{"compound": "4H-silicon carbide", "space_group": "#186", "system": "Mg replacing Si complexed with O at an interstitial site, 4H polytype, charge -2, on the Si site with 4 C at 1.88 to 1.89 Å and the C site with 4 Si at 1.88 to 1.90 Å, atom: O with 1 C at 1.42 Å, 1 Si at 1.60 Å and 1 Mg at 1.89 Å, part of the defect", "method": "r²SCAN ΔSCF", "remark": "such values missed their lab check", "core-level O 1s binding-energy shift (relative to O on C's site at charge +2) [eV]": -3.32, "initial-state part of the O 1s shift (relative to O on C's site at charge +2) [eV]": -4.32, "final-state (screening) part of the O 1s shift (relative to O on C's site at charge +2) [eV]": 1.00}
{"compound": "HfSiO4", "space_group": "I41/amd", "system": "N on O's site next to Ti on Hf's site, charge +1, atom: O with 1 N at 1.51 Å, 1 Si at 1.73 Å and 1 Ti at 2.05 Å, 1.5 Å from the defect", "method": "HSE06 ΔSCF on r²SCAN geometries", "remark": "such values missed their lab check", "core-level O 1s binding-energy shift (relative to the perfect crystal) [eV]": 2.62}